Calculated properties

1. otherwise clean Si0.5Ge0.5(001)-(2×1) strained to the Si lattice constant (−2.0%), reaction PH2* → PH* + H* (decomposition of an adsorbed fragment; the group's H moves to a surface Si atom that is two bonds from its site, and its P atom bonds to a surface Ge atom that is two bonds from its site) at the two atoms of one dimer (Si-PH2 and Si-H), 2.36 nm² simulation cell: r²SCAN+rVV10 (remark: not checked against measurements; a state with two lone dangling bonds may have a lower, spin-polarized form; one random arrangement of the alloy; the reference surface relaxed to a lower form) reaction energy 0.08 eV
2. hydroxylated monoclinic ZrO2(-111) with 4.5 bridging OH nm⁻², reaction O-H* + Ru(EtCp)2 → O-Ru(EtCp)* + EtCpH (Ru(EtCp)2 = bis(ethylcyclopentadienyl)ruthenium) at a full inhibitor layer of (dimethylamino)trimethylsilane (bound by SiMe3(NMe2) + H* → SiC3H9* + C2H7N; 3.0 per nm²), surface cell area 1.33 nm², p = 10 Pa: transition-state theory on r²SCAN+rVV10 (remark: not checked against measurements; from a constrained structure, not a true saddle; the final products' energy is unknown; with estimated vibrations) log10 of the net rate per site in s⁻¹, ignoring competing reactions (150 °C) -67.1, log10 of the net rate per site in s⁻¹, ignoring competing reactions (250 °C) -54.6, log10 of the net rate per site in s⁻¹, ignoring competing reactions (350 °C) -46.2
3. reaction of [Ga(NH3)5(H2O)]³⁺ with NH3 in water to yield [Ga(NH3)6]³⁺ and H2O: PBE0-D3(BJ)/SMD//B3LYP-D4 with no outer waters (remark: the same calculation in ωB97M-V/SMD missed its lab check; the method's mean absolute error on like measurements is 8.8 log units) log10 of the binding constant at 25 °C 4.9
4. LuRu (Pm-3m): r2SCAN (remark: not checked against measurements) share of the projected density of states at the Fermi level (Lu s orbitals) 6 %, share of the projected density of states at the Fermi level (Lu p orbitals) 2 %, share of the projected density of states at the Fermi level (Lu d orbitals) 28 %, share of the projected density of states at the Fermi level (Lu f orbitals) 1 %, share of the projected density of states at the Fermi level (Ru s orbitals) 4 %, share of the projected density of states at the Fermi level (Ru p orbitals) 3 %
5. amorphous Al2O3 layer on beta-Ga2O3(-201), O atom (bonded to 4 Al at 1.78 to 2.10 Å; 3.2 Å into the amorphous Al2O3 from the interface) in a stack: r²SCAN ΔSCF on HSE06 geometries (remark: atoms' shifts narrowly missed their lab check; one small model of the interface; the glass has partly ordered; includes this model's interface dipole) core-level O 1s binding-energy shift (relative to the mean line inside the β-Ga2O3) 0.30 eV
6. bare W(110) versus amorphous Si3N4 with 4.3 NH2 and 4.3 NH per nm², initial uptake of MoF6 after the inhibitor 3-hexyne (100 Pa; a layer with a one-molecule gap in each cell wherever it stays), P_prec = 10 Pa: transition-state theory on r²SCAN+rVV10 (no better than guessing on published processes) (remark: this method missed its lab check on sticking probabilities; first steps on ideal surfaces, not a film's selectivity; one patch of a glass that a learned potential made; the slab has a lower form; this approach missed its lab check on selectivity; uptake on W(110) may be too high) log10 of the uptake rate on W(110) over that on Si3N4 (250 °C) 0.2, log10 of the uptake rate on W(110) over that on Si3N4 (400 °C) 1.0, log10 of the uptake rate on W(110) over that on Si3N4 (550 °C) 1.7
7. alpha-Al2O3 (R-3c), vanadium (V, which isn't a vacancy) on Al's site: DD-RSH-CAM (remark: this method missed its lab check) highest stable charge 2 e, lowest stable charge -1 e
8. amorphous Si3N4 with 4.3 NH2 and 4.3 NH per nm², reaction Ru(tmm)(CO)3 → Ru(tmm)(CO)2* + CO (Ru(tmm)(CO)3 = tricarbonyl(trimethylenemethane)ruthenium) at a full inhibitor layer of butyltrihydroxysilane (bound by Si(nBu)(OH)3 + NH2* → SiC4H11O3* + NH3; 3.4 per nm²), 1.16 nm² cell: r²SCAN+rVV10 (remark: not checked against measurements; from a constrained structure, not a true saddle; its edge-sharing tetrahedra may be unusually reactive; one patch of a glass that a learned potential made; the slab has a lower form) transition-state energy (relative to the separated reactants) 3.89 eV, activation barrier (from the adsorbed state) 4.43 eV, shift of the transition-state energy by the inhibitor (inhibited less uninhibited surface, each at its best site) 2.97 eV